First-principles data

With r2SCAN meta-GGA, we obtain for a Ga atom (neighbours O at 1.82, 1.82 and 1.91 Å; H at 1.58 Å; nearest metal Zn at 2.96 Å; 1.58 Å from the defect) at an O vacancy holding one H (charge +1; as H on metal; the missing O was bonded to 1 In, 2 Ga and 1 Zn; nearest metals Ga at 1.9 Å, Ga at 2.2 Å, In at 2.3 Å, Zn at 2.5 Å and Ga at 3.0 Å) in low-density a-InGaZnO₄ model with ρ = 4.75 g·cm⁻³ (remark: not checked against measurements; a learned potential made the glass; without the cell's charged background, about 0.2 eV higher per unit of positive charge; with the core hole its sign may differ) an initial-state contribution to the Ga 1s binding energy shift from the average over Ga atoms in the defect-free film of 0.32 eV and an initial-state gallium 1s core-electron binding energy minus that of the same atom without the defect of 0.26 eV.